Calculated properties

Compound, Space group, System, Theory, Remark, Result, expt.
MnP-type FeP, Pnma, "(100) surface, 10.2 Å film", AM05, not the ground state, work function 4.76 eV, -
TaW, Cmmm, -, GGA-PBE, -, density of states within about 0.2 eV of the Fermi level 0.716 states/eV per atom; mean Fermi velocity 6.649 10⁵ m/s, -
TiYSi, P4/nmm, -, PET-OMat-S (machine-learned potential), -, volume 20.6 Å³/atom, -
lithium iodide (LiI), -, "film, in (110) orientation,, thickness ≈ 10 Å", r2SCAN+D3(BJ), -, calculated band gap 4.26 eV, -
rock-salt YSe, Fm-3m, "(001) surface, 14.2 Å film", GGA-PBE, doubtful: it includes the strain energy of another functional's geometry, surface energy 0.34 J/m2, -
SnSiGe2 (11-20), R3m, 8.2 Å layer with hydrogen surface passivation, GGA-PBEsol, -, calculated smallest direct gap 1.081 eV, -
TaGeSi (0001), P3212, 11.1 Å thick layer, GGA-PBE, -, work function 4.22 eV, -
Bi3Al2Ga2As, Fmm2, -, r²SCAN, -, calculated band gap 0.00 eV, -
calcite calcium carbonate, R-3c, -, HSE06@PBE, -, calculated band gap 7.21 eV, -
Ga3InO6, R3, -, r²SCAN, -, bulk modulus 212 GPa, -
hcp Al, P63/mmc, "(10-10) surface, 9.8 Å film", WC, doubtful: it includes the strain energy of another functional's geometry, surface energy 0.93 J/m2, Al (Fm-3m): mean surface energy = 1.08 J/m² (at the melting point)
As, Cmce, "sheet, 4 layers", GGA-PBEsol, -, density of states within about 0.2 eV of the Fermi level 0.084 states/eV per atom, -
ZnMnS2, -, "film, in (110) orientation,, ~7 Å thick ({100} of the parent cubic lattice), outermost Mn replaced by Sn", DFT-LDA, -, net moment 0.37 μB/atom, -
CuZrSiP (100), P4/nmm, 7.1 Å thick layer, DFT-LDA, -, density of states within about 0.2 eV of the Fermi level 0.475 states/eV per atom, -
SnGeSi4, P21, "neutral Sn vacancy, 24-atom cell, from the pure elements", DFT-LDA, doubtful: it relaxed to a cell whose proportions differ from the given one's by over 8%, defect formation energy 3.17 eV, -
Pt2Si, I4/mmm, "Fe substituting for Pt, 1 in 16", DFT-LDA, -, density of states within about 0.4 eV of the Fermi level 0.293 states/eV per atom, -